BaPd₄Bi₁₂ in Im3̄, cubic / r2SCAN+rVV10 / ε_1 at 633 nm: -12 / dielectric loss factor ε″ at 633 nm wavelength: 23
Y2Cu4P5 in I4/mmm / r2SCAN / ε_1 at 633 nm: 1.7 / dielectric loss factor ε″ at 633 nm wavelength: 11
Zr₂Rh₆C in Fm3̄m, cubic / r2SCAN / ε_1 at 633 nm: 8.9 / dielectric loss factor ε″ at 633 nm wavelength: 24
BaRhPdSb₂ in P4/nmm, tetragonal / r2SCAN / ε_1 at 633 nm: -2.8 / dielectric loss factor ε″ at 633 nm wavelength: 9.8
TaMo3B2C2 in Amm2 / r2SCAN / ε_1 at 633 nm: 11 / dielectric loss factor ε″ at 633 nm wavelength: 31
La₄Ni₂Au₅ in P2/m, monoclinic / r2SCAN / ε_1 at 633 nm: -2.0 / dielectric loss factor ε″ at 633 nm wavelength: 14
BaSrPd₂As₄ in Amm2, orthorhombic / r2SCAN / ε_1 at 633 nm: -3.0 / dielectric loss factor ε″ at 633 nm wavelength: 9.4
Ba₂CaTe₂ in P4/mbm, tetragonal / r2SCAN+rVV10 / ε_1 at 633 nm: 3.0 / dielectric loss factor ε″ at 633 nm wavelength: 5.3
NiPdCu2 in P4/mmm / r2SCAN / ε_1 at 633 nm: -11 / dielectric loss factor ε″ at 633 nm wavelength: 19
Mg₃Ir₄Si in I4/mmm, tetragonal / r2SCAN / ε_1 at 633 nm: 2.7 / dielectric loss factor ε″ at 633 nm wavelength: 13
La2Pd4InAl3 in P-4m2 / r2SCAN / ε_1 at 633 nm: -9.9 / dielectric loss factor ε″ at 633 nm wavelength: 11
Si₃C in P4̄m2, tetragonal / r2SCAN / ε_1 at 633 nm: 11 / dielectric loss factor ε″ at 633 nm wavelength: 2.6